surface reaction Mo(OH)N(ads) → MoN(ads) + OH(ads) on Mo/N-terminated β-Mo2N(001)
functional: harmonic transition-state theory on RPBE//rev-vdW-DF2
log10 of the forward rate constant in s⁻¹ (200 °C): -2.8
log10 of the forward rate constant in s⁻¹ (300 °C): -0.1
log10 of the forward rate constant in s⁻¹ (400 °C): 1.8
log10 of the backward rate constant in s⁻¹ (300 °C, per site at unit coverages): 10.0

reaction cyclo[CH(Si)CHCHCHCH]* → (Cp)* + Si* on Si-terminated CoSi2(111)
functional: harmonic transition-state theory on optB88-vdW//rev-vdW-DF2
remark: the same calculation in rev-vdW-DF2 missed its lab check on barriers
log10 of the forward rate constant in s⁻¹ (200 °C): 7.4
log10 of the forward rate constant in s⁻¹ (300 °C): 8.3
log10 of the forward rate constant in s⁻¹ (400 °C): 9.0
log10 of the backward rate constant in s⁻¹ (300 °C, per site at unit coverages): 11.1

the reaction CH3C* → CH3* + C* on Ru(10-15)
functional: harmonic transition-state theory on optB88-vdW//rev-vdW-DF2
remark: the same calculation in rev-vdW-DF2 missed its lab check on barriers
log10 of the forward rate constant in s⁻¹ (200 °C): 1.2
log10 of the forward rate constant in s⁻¹ (300 °C): 3.2
log10 of the forward rate constant in s⁻¹ (400 °C): 4.7
log10 of the backward rate constant in s⁻¹ (300 °C, per site at unit coverages): 2.3

reaction Al(N(CH3)2)(EtCp)* → Al(N(CH3)2)* + (EtCp)* on Al/Ni-terminated NiAl(110)
functional: harmonic transition-state theory on RPBE//rev-vdW-DF2
remark: no saddle, as the path falls straight to the products
log10 of the forward rate constant in s⁻¹ (200 °C): 0.2
log10 of the forward rate constant in s⁻¹ (300 °C): 2.5
log10 of the forward rate constant in s⁻¹ (400 °C): 4.1
log10 of the backward rate constant in s⁻¹ (300 °C, per site at unit coverages): 6.8

the reaction CCHO* + O* → CCO* + OH* on Mo(111)
functional: harmonic transition-state theory on RPBE//rev-vdW-DF2
log10 of the forward rate constant in s⁻¹ (200 °C, per site at unit coverages): 0.9
log10 of the forward rate constant in s⁻¹ (300 °C, per site at unit coverages): 3.0
log10 of the forward rate constant in s⁻¹ (400 °C, per site at unit coverages): 4.5
log10 of the backward rate constant in s⁻¹ (300 °C, per site at unit coverages): 3.3

cleavage of iodine from surface-bound SiI2N(CH3)2, with SiIN(CH3)2 and I both staying adsorbed, on C54-TiSi2(111) terminated by silicon
functional: harmonic transition-state theory on r2SCAN+rVV10//rev-vdW-DF2
remark: the same calculation in rev-vdW-DF2 missed its lab check on barriers
log10 of the forward rate constant in s⁻¹ (200 °C): 9.0
log10 of the forward rate constant in s⁻¹ (300 °C): 9.6
log10 of the forward rate constant in s⁻¹ (400 °C): 10.1
log10 of the backward rate constant in s⁻¹ (300 °C, per site at unit coverages): 8.7

the reaction NH3* → NH2* + H* on Ir(111) precovered with 5.8 NH per nm², 1.03 nm² cell
functional: harmonic transition-state theory on RPBE//rev-vdW-DF2
log10 of the forward rate constant in s⁻¹ (200 °C): 2.9
log10 of the forward rate constant in s⁻¹ (300 °C): 4.6
log10 of the forward rate constant in s⁻¹ (400 °C): 5.8
log10 of the backward rate constant in s⁻¹ (300 °C, per site at unit coverages): 8.4
log10 of the reaction probability per collision from the gas (300 °C, if the layer doesn't block it): -11.6

CF2C(O)O* → CFC(O)O* + F* on Rh(211)
functional: harmonic transition-state theory on optB88-vdW//rev-vdW-DF2
remark: the same calculation in rev-vdW-DF2 missed its lab check on barriers
log10 of the forward rate constant in s⁻¹ (200 °C): 6.1
log10 of the forward rate constant in s⁻¹ (300 °C): 7.3
log10 of the forward rate constant in s⁻¹ (400 °C): 8.2
log10 of the backward rate constant in s⁻¹ (300 °C, per site at unit coverages): 1.4